DFT results

With r²SCANh, we obtain for brookite titania a magnetic moment of 0.00 μB per atom.